DFT results

O-covered Mo(110) (0.50 ML, threefold sites, 2×1), surface O atom (bonded to 3 Mo, and to Mo of the adsorbate; 0.1 Å above the adsorbate-free surface's top heavy atom) beside intact adsorbed MoOCl4, coverage 0.89 × 10¹⁴ cm⁻² | PBEsol ΔSCF on r2SCAN+rVV10 geometries (remark: its lab check passed, but had no case like this; partly dissociated, with a bond stretched by over 18%; at best metastable, as a reacted form is lower) | core-level O 1s binding energy (from the Fermi level, calibrated to one measured line): 530.75 eV
reaction Ru(C6H6)(chd)* → Ru(chd)* + C6H6* on Al-terminated RuAl(100) precovered with 4.3 C2H5 per nm², 1.61 nm² cell, chd: 1,3-cyclohexadiene | harmonic transition-state theory on rev-vdW-DF2 (remark: this method missed its lab check on clean surfaces' barriers; the barrier may be too high, as the path starts above the reactants' lowest state; the saddle has no imaginary mode on a rigid slab; may be too fast, as any rise to the separated fragments isn't counted) | log10 of the forward rate constant in s⁻¹ (200 °C): -8.0 | log10 of the forward rate constant in s⁻¹ (300 °C): -4.6 | log10 of the forward rate constant in s⁻¹ (400 °C): -2.2 | log10 of the reaction probability per collision from the gas (300 °C, if the layer doesn't block it): -18.0
single Co adatom on the Ru_0.75Bi_0.25 top layer of Ru(0001) | DFT-PBEsol (remark: the same calculation in r2SCAN+rVV10 missed its lab check on metal adatoms; the adatom is metastable, as it's lower once it enters or rearranges the surface; the clean slab's structure differs between functionals; the added element's arrangement is assumed) | adsorption energy from the free atom (negative if bound): -4.427 eV
bare W(110), Cl atom (bonded to Si, and to W of the surface) of intact adsorbed SiH2Cl2, coverage 0.88 per nm² | r2SCAN on r2SCAN+rVV10 geometries (remark: at best metastable, as a reacted form is lower) | Bader charge of Cl (ground state): -0.71 e | Bader charge of Cl (with the core hole, counting its charge): -0.09 e | adsorbate's gain of Bader electrons with the core hole (which overstates the charge transfer): 0.59
transition state of the gas-phase silylation Rh(hfac)(CO)2 + SiHCl3 → Rh(SiCl3)(CO)2 + Hhfac, singlet path, step 1 of 2; Hhfac: hexafluoroacetylacetone (enol), hfac: hexafluoroacetylacetonate | ωB97X-D3(BJ) | magnitude of the imaginary frequency: 128 cm-1 | Rh-H distance (additional bond between the two reactants): 1.81 Å | Rh-H Mayer bond order (additional bond between the two reactants): 0.36 | total Hirshfeld charge on the first reactant's atoms: 0.07 e
N on O's site near the interface of amorphous HfO2 on amorphous InGa3Zn2O8, 1.9 Å into the amorphous HfO2 from interface 1, at a site bonded to 3 Hf + 1 Zn | DFT-r2SCAN (remark: one site in one model; one charge is only metastable; includes a wider rearrangement of the stack; the same calculation in HSE06 missed its lab check) | transition level above valence band of amorphous InGa3Zn2O8 (+1/0): 2.00 eV
layered hexagonal AlN alloyed with Zn and Si (16.7% and 16.7% of the cation sublattice, respectively), flat layers imposed, on a wurtzite-phase (0001) template at +2% epitaxial strain, single quasirandom Al32Zn8Si8N48 supercell | r2SCAN+rVV10 | effective coordination number of N: 3.5 | mean bond length of N: 1.845 Å
a-In–Ga–Zn–O with cation ratio In:Ga:Zn = 2:1:2, O atom (of a hydroxyl; neighbours Ga at 1.86 Å (which has 4 O), Zn at 2.00 Å (4 O); H at 0.975 Å; 0.97 Å from the defect) at interstitial H (charge +1; as a hydroxyl; nearest metals Ga at 2.4 Å, Zn at 2.4 Å, Ga at 2.9 Å, Zn at 3.0 Å and In at 3.3 Å) | DFT-r2SCAN (remark: not checked against measurements; a learned potential made the glass; without the cell's charged background, about 0.2 eV higher per unit of positive charge; with the core hole its sign may differ) | initial-state O 1s binding-energy shift (relative to its element's mean in the defect-free film): 1.23 eV | initial-state O 1s binding-energy shift (relative to the same atom without the defect): 1.10 eV
InAlP2:Si (P-4m2, [Si] = 3.4×10²⁰ cm⁻³, 3.12% of In sites), ordered alloy, neutral dopants in a periodic supercell, undoped r2SCAN lattice parameters, without SOC | DFT-r2SCAN (remark: the same calculation in HSE06 missed its lab check) | optical effective mass (undoped host with as many electrons in rigid bands): 0.428 m_e | unscreened plasma energy (undoped host with as many electrons in rigid bands): 1.05 eV
amorphous Ga2O3, O atom (bonded to 3 Ga at 1.83 to 2.04 Å), defect-free, quenched sample 8 | HSE06 on r2SCAN geometries (remark: such values missed their lab check; a learned potential made the glass) | quadrupole coupling C_Q of ¹⁷O: 5.45 MHz
h-boron nitride (space group P63/mmc, #194), vacancy on the boron sublattice, q = 0, S = 1/2, near-C_2v symmetry, at the experimental lattice constants | DD-PBE0 on HSE06 geometries (remark: may be spin-contaminated) | net spin on all the B atoms: 0.02 electrons | net spin on all the N atoms: 0.98 electrons
non-crystalline In-Zn oxide of metal composition In:Zn = 5:1, O atom (bonded to 3 In and 1 Zn; 3.31 Å from the defect) at interstitial H (charge -1; as a hydroxyl; nearest metals Zn at 2.4 Å, In at 2.6 Å, In at 2.6 Å, In at 2.7 Å and In at 2.9 Å) | LAK on r2SCAN geometries (remark: such values missed their lab check; a learned potential made the glass; metals trap two of the electrons, and in HSE06 such forms are almost never as stable as charge +1; includes a lasting rearrangement of the glass) | quadrupole coupling C_Q of ¹⁷O: 3.08 MHz
GaN in the NaCl (B1) structure containing 12.5% beryllium and 12.5% germanium on the metal sites, fully relaxed Ga36Be6Ge6N48 supercell, one special quasi-random structure | r2SCAN+rVV10 | effective coordination number of N: 4.9 | mean bond length of N: 2.019 Å
initially bare GaAs(110), after adsorbing 8.9 HBr per nm², removal of one surface atom as GaBr3(g), 1.35 nm² cell | rev-vdW-DF2//r2SCAN+rVV10 (remark: not checked against measurements; a rebuilt layer, which a real surface needn't reach; an upper bound) | removal energy (at the easiest site found, with any ligands taken from the surface): 0.98 eV
non-crystalline In-Zn oxide of metal composition In:Zn = 1:2, O atom (neighbours Zn at 1.94 Å (which has 4 O), In at 2.10 Å (5 O), Zn at 2.15 Å (4 O), Zn at 2.18 Å (5 O), Zn at 2.26 Å (5 O)), non-defective cell, melt-quench realization 5 | LAK ΔSCF on r2SCAN geometries (remark: not checked against measurements; a learned potential made the glass) | core-level O 1s binding-energy shift (relative to its element's mean in the defect-free film): 0.05 eV
zinc telluride, potassium-for-zinc substitution | r2SCAN+rVV10 with HSE06 band edges + a polaron self-interaction correction (remark: spin-orbit coupling matters here, and is left out; may be too deep; a charge may not be stable; this method missed its lab check) | transition level above valence band (0/-1): 0.54 eV | transition level below conduction band (0/-1): 1.78 eV